Crystal, System, Functional, Remark, Result
amorphous HfO2 with 6.7 F per nm², "reaction [C2H6N]* + MoO2Cl2 → Cl* + [C2H6N]MoO2Cl at a full inhibitor layer of (dimethylamino)trimethylsilane (bound by SiMe3(NMe2) + F* → C2H6N* + SiC3H9F; 2.5 per nm²), 1.19 nm² cell", rev-vdW-DF2//r²SCAN+rVV10, "not checked against measurements; from a constrained structure, not a true saddle; one patch of a glass that a learned potential made; the slab has a lower form", E_TS relative to the separated reactants 0.11 eV; reaction barrier from the adsorbed state 1.11 eV
amorphous SiO2 with 4.1 OH per nm², "reaction O-H* + Hf(NMe2)4 → O-Hf(NMe2)3* + HNMe2 (Hf(NMe2)4 = tetrakis(dimethylamido)hafnium) at a full inhibitor layer of octylphosphonic acid (bound by OctPO3H2 + OH* → PC8H18O3* + H2O; 4.1 per nm²), less one molecule per cell,, 1.45 nm² cell", ωB97M-V//r²SCAN+rVV10, not checked against measurements; an unconfirmed saddle; one patch of a glass that a learned potential made; the reference layer relaxed to a lower form; the slab has a lower form, E_TS relative to the separated reactants 0.08 eV; reaction barrier from the adsorbed state 1.06 eV
"Mo(110), with half a layer of O in threefold hollows (2×1)", "reaction Hf(NMe2)4 → C8H23HfN4* + H* (by C-H scission, on the surface's metal atoms; Hf(NMe2)4 = tetrakis(dimethylamido)hafnium) at a full inhibitor layer of aniline (bound by aniline → C6H6N* + ½ H2; 3.9 per nm²), less one molecule per cell,, 1.82 nm² cell", optB88-vdW//r²SCAN+rVV10, not checked against measurements, "E_TS relative to the separated reactants -0.57 eV; reaction barrier from the adsorbed state 0.55 eV; ΔE_TS, inhibited minus uninhibited surface, each at its best site 1.66 eV; reaction energy from the separated reactants to the adsorbed products -0.86 eV"
clean Co(0001) surface, "reaction Hf(NMe2)4 → Hf(NMe2)3* + NMe2* (Hf(NMe2)4 = tetrakis(dimethylamido)hafnium) at a full inhibitor layer of butylphosphonic acid (bound by BuPO3H2 → PC4H10O3* + ½ H2; 5.4 per nm²), supercell area of 1.47 nm²", rev-vdW-DF2//r²SCAN+rVV10, "not checked against measurements; a surface atom is drawn up, over an unknown barrier; the top may be a constrained point on the way into the layer", E_TS relative to the separated reactants 4.69 eV
clean Ru(0001) surface, "reaction Ru(tmm)(CO)3 → Ru(tmm)(CO)2* + CO* (Ru(tmm)(CO)3 = tricarbonyl(trimethylenemethane)ruthenium) at a full inhibitor layer of 1,2-ethanedithiol (bound by ethanedithiol → C2H5S2* + ½ H2; 3.2 per nm²), less one molecule per cell,, supercell area of 1.57 nm²", rev-vdW-DF2//r²SCAN+rVV10, not checked against measurements; an unconfirmed saddle; other bonds change too, "E_TS relative to the separated reactants -1.25 eV; reaction barrier from the adsorbed state 1.28 eV; ΔE_TS, inhibited minus uninhibited surface, each at its best site 2.09 eV"
TiN(100) (clean surface), "reaction [C4H11Si]* + Ru(tmm)(CO)3 → [C4H11Si]Ru(tmm)(CO)2* + CO (Ru(tmm)(CO)3 = tricarbonyl(trimethylenemethane)ruthenium) at a full inhibitor layer of butylsilane (bound by SiH3(nBu) → SiC4H11* + ½ H2; 5.6 per nm²), less one molecule per cell,, supercell area of 1.78 nm²", r²SCAN+rVV10, "not checked against measurements; from a constrained structure, not a true saddle", E_TS relative to the separated reactants 4.14 eV; reaction barrier from the adsorbed state 4.66 eV
bare W(110), "reaction HfCl4 → HfCl3* + Cl* at a full inhibitor layer of (dimethylamino)dimethyl(3,3,3-trifluoropropyl)silane (bound by SiMe2(C2H4CF3)(NMe2) → SiC6H13NF3* + CH3*; 1.3 per nm²), 1.48 nm² cell", optB88-vdW//r²SCAN+rVV10, "not checked against measurements; the inhibitors move aside, over an unknown barrier", "E_TS relative to the separated reactants -1.46 eV; reaction barrier from the adsorbed state 0.16 eV; ΔE_TS, inhibited minus uninhibited surface, each at its best site 0.98 eV; reaction energy from the separated reactants to the adsorbed products -1.59 eV"
clean Cu(111) surface, "reaction [C8H17O3P]H* + RuO4 → [C8H17O3P]RuO3(OH)* at a full inhibitor layer of octylphosphonic acid (bound by OctPO3H2 → PC8H18O3* + ½ H2; 5.4 per nm²), less one molecule per cell,, supercell area of 1.48 nm²", optB88-vdW//r²SCAN+rVV10, not checked against measurements; the reference layer relaxed to a lower form; the top may be a constrained point on the way into the layer, E_TS relative to the separated reactants -0.15 eV
disordered RuO2 adlayer on Ru(0001) with surface OH coverage of 3.8 per nm² (model of native RuOx on Ru), "reaction O-H* + Mo(NtBu)2(NMe2)2 → O-Mo(NtBu)(NHtBu)(NMe2)2* (Mo(NtBu)2(NMe2)2 = bis(tert-butylimido)bis(dimethylamido)molybdenum), supercell area of 1.57 nm²", optB88-vdW//r²SCAN+rVV10, r2SCAN+rVV10 missed its lab check on barriers; a structure isn't fully relaxed; its electronic state is in doubt; one patch of a glass that a learned potential made, E_TS relative to the separated reactants -2.26 eV
"hydroxylated m-ZrO2(-111) at a bridging OH density of 4.5 per nm², functionalised by O-H* + MoOF4 → O-MoOF3* + HF", "reaction MoOF3* + H2 → MoHOF2* + HF, supercell area of 1.33 nm²", rev-vdW-DF2//r²SCAN+rVV10, not checked against measurements; the saddle may be that of another motion, E_TS relative to the separated reactants 1.15 eV
clean Pt(111) surface, "reaction [C4H10O3P]* + Ru(tmm)(CO)3 → [C4H10O3P]Ru(tmm)(CO)2* + CO (Ru(tmm)(CO)3 = tricarbonyl(trimethylenemethane)ruthenium) at a full inhibitor layer of butylphosphonic acid (bound by BuPO3H2 → PC4H10O3* + ½ H2; 4.8 per nm²), less one molecule per cell,, supercell area of 1.67 nm²", r²SCAN+rVV10, "not checked against measurements; from a constrained structure, not a true saddle; the reference layer relaxed to a lower form", E_TS relative to the separated reactants 1.21 eV; reaction barrier from the adsorbed state 1.98 eV
amorphous Al2O3 with 7.2 OH/nm², "reaction O-H* + Si3H8 → O-SiH(SiH3)2* + H2, supercell area of 1.11 nm²", r²SCAN+rVV10, this method missed its lab check on barriers; a higher saddle may lie on the way; an unconfirmed saddle; one patch of a glass that a learned potential made; other bonds change too; the slab has a lower form, E_TS relative to the separated reactants 0.34 eV
"hydroxylated rutile SnO2(110), with 4.7 terminal OH and 4.7 bridging OH per nm²", "reaction O-H* + MoCl5 → O-MoCl4* + HCl at a full inhibitor layer of (dimethylamino)trimethylsilane (bound by SiMe3(NMe2) + H* → SiC3H9* + C2H7N; 2.3 per nm²), less one molecule per cell,, 1.29 nm² cell", rev-vdW-DF2//r²SCAN+rVV10, not checked against measurements; sensitive to the slab's thickness, "E_TS relative to the separated reactants -0.30 eV; reaction barrier from the adsorbed state 0.84 eV; ΔE_TS, inhibited minus uninhibited surface, each at its best site 0.61 eV; reaction energy from the separated reactants to the adsorbed products -1.11 eV; reaction energy including product desorption, relative to the separated reactants -0.90 eV"
2×1 reconstruction of Si(100) with one NH2 and one H coadsorbed on each dimer and NH2 at the same end of every dimer in a row, "reaction N-H* + MoO2Cl2 → N-MoO2Cl* + HCl at a full inhibitor layer of butanethiol (bound by BuSH + NH2* → C4H9S* + NH3; 3.4 per nm²), less one molecule per cell,, supercell area of 1.18 nm²", HSE06-D3(BJ)//r²SCAN+rVV10, not checked against measurements; an unconfirmed saddle, "E_TS relative to the separated reactants -0.06 eV; reaction barrier from the adsorbed state 1.27 eV; ΔE_TS, inhibited minus uninhibited surface, each at its best site 0.77 eV"
OH-covered wurtzite CoO(0001) (5.7 bridging OH/nm²) as a model for the native oxide on Co, "reaction [C4H10O3P]* + Ru(tmm)(CO)3 → [C4H10O3P]Ru(tmm)(CO)2* + CO (Ru(tmm)(CO)3 = tricarbonyl(trimethylenemethane)ruthenium) at a full inhibitor layer of butylphosphonic acid (bound by BuPO3H2 → PC4H10O3* + H*; 2.8 per nm²), supercell area of 1.40 nm²", HSE06-D3(BJ)//r²SCAN+rVV10, not checked against measurements; an unconfirmed saddle, E_TS relative to the separated reactants 1.28 eV; reaction barrier from the adsorbed state 1.91 eV
a-MoO3 surface (4.1 OH nm⁻²) representing the native oxide of molybdenum, "reaction O-[C4H12NSi]* + MoO2Cl2 → O-MoO2Cl* + [C4H12NSi]Cl at a full inhibitor layer of bis(dimethylamino)dimethylsilane (bound by SiMe2(NMe2)2 + H* → SiC4H12N* + C2H7N; 2.0 per nm²), less one molecule per cell,, supercell area of 1.46 nm²", rev-vdW-DF2//r²SCAN+rVV10, not checked against measurements; one patch of a glass that a learned potential made, "E_TS relative to the separated reactants 0.85 eV; reaction barrier from the adsorbed state 1.42 eV; reaction energy from the separated reactants to the adsorbed products -0.01 eV; reaction energy including product desorption, relative to the separated reactants 0.66 eV"